DFT results

Q: What does r2SCAN+rVV10 give for LaY2Sb2 (P4/mbm)?
A: The maximum spin moment within an atomic sphere is 0.19 μ_B and the energy by which the best altermagnetic configuration is favored over the best non-altermagnetic one is -9.8 meV per magnetic atom.

Q: What does r2SCAN+U give for MnF₂ (manganese fluoride) (#137)?
A: The hole effective mass in the ab plane is 8.4 m0 and the mh* along c is 6.7 m0.

Q: What does r2SCAN give for Sc₂Pd intermetallic (#227)?
A: The ε1 at 633 nm is 3.7 and the imaginary relative permittivity (2nk) at 633 nm is 18.

Q: What does r2SCAN+rVV10 give for CsNa2BiCl6 (R3)?
A: The DOS-weighted average of E − E_VBM over occupied Cl 3p states is -1.30 eV.

Task: estimate the r2SCAN result for Ta₃V₂Mo intermetallic (#65).
Answer: average Bader charge of Ta 0.06 e, average Bader charge of V 0.30 e and average Bader charge of Mo -0.79 e

Task: estimate the r2SCAN result for BaMg2NiZn (P4/mmm).
Answer: main component Vzz of the EFG tensor at Ba 0.52 ×10²¹ V/m², (Vxx − Vyy)/Vzz at the Ba site 0.00, absolute value of eQV_zz/h at the barium nucleus 2.96 MHz, highest zero-field quadrupole resonance frequency of the Ba nuclei 1.48 MHz, main component Vzz of the EFG tensor at Mg -3.33 ×10²¹ V/m² and (Vxx − Vyy)/Vzz at the Mg site 0.28

Q: What does r2SCAN+U shifted to the HSE06 gap give for Rb₂Mn(SO₄)F₃ (#14)?
A: The E_onset (direct absorption, α = 1/μm) is 4.43 eV, the calculated absorption onset energy minus bandgap is 0.83 eV, the E_onset (direct absorption, α = 10/μm) is 4.59 eV, the direct optical absorption coefficient α at λ = 589 nm is 0.00 per μm and the η_max of an ideal 0.5 μm thick solar cell (direct transitions only) is 0.2 %.

Task: estimate the r2SCAN result for Ca₃Rh₂Pt₂Ge₄ (calcium rhodium platinum germanide) (#71).
Answer: 4d orbital population per Rh atom (occupied states) 8.5, barycentre of the filled part of the Rh 4d band referenced to the Fermi energy -2.85 eV, 5d orbital population per Pt atom (occupied states) 9.2, barycentre of the filled part of the Pt 5d band referenced to the Fermi energy -3.43 eV, 4s orbital population per Ge atom (occupied states) 1.5 and barycentre of the filled part of the Ge 4s band referenced to the Fermi energy -9.08 eV